DFT results

reaction Cu(hfac)2* → Cu(hfac)* + hfac* on Al-terminated θ-CuAl2(001) precovered with 15.9 Al per nm², 1.83 nm² cell, hfac: hexafluoroacetylacetonate
functional: r²SCAN+rVV10//rev-vdW-DF2
remark: the same calculation in rev-vdW-DF2 missed its lab check on clean surfaces' barriers; it may split as it lands
activation barrier from the adsorbed reactant: 0.12 eV

free-standing (100) film of 2 cation layers cut from body-centred tetragonal (P42/mnm) GaN, indexed on a 5.5 × 5.5 × 3.2 Å cell, bare
functional: one-shot HSE06 on r²SCAN+rVV10 orbitals and geometries
remark: not checked against measurements
surface energy (mean of both faces): 1.04 J/m²
energy relative to the bulk wurtzite (P63mc) phase: 671.8 meV per cation
energy of the crystal that it was cut from relative to the bulk wurtzite (P63mc) phase: 104.0 meV per cation

pristine Mo(110), reaction BuNH2 → C4H10N* + H* (by C-H scission; BuNH2 = butylamine), 1.12 nm² cell, gas at 10 Pa
functional: transition-state theory on optB88-vdW//r²SCAN+rVV10
remark: r2SCAN+rVV10 missed its lab check on sticking probabilities
Arrhenius activation energy of the reaction from the adsorbed state (250 °C): 0.55 eV
log10 of the rate constant of the reaction from the adsorbed state in s⁻¹ (250 °C): 7.1
log10 of the reverse rate constant in s⁻¹ (250 °C): 4.5
log10 of the reaction probability per collision (250 °C): 0.0

the aqueous cleavage of the Si-O bond of Si(OH)2F-OSi(OH)3 (a cluster model of SiO2) by two HF, 3 further explicit waters, etchant at 1 mol/L, its parts already together, associative path
functional: PBE0-D3(BJ)/SMD//B3LYP-D4
remark: this method missed its lab check
Gibbs energy barrier at 25 °C (largest rise from the reactants or any minimum reached first): 41.3 kJ/mol
log10 of the Eyring rate per bond in s⁻¹ (25 °C, 1 mol/L of preassociated etchant): 5.6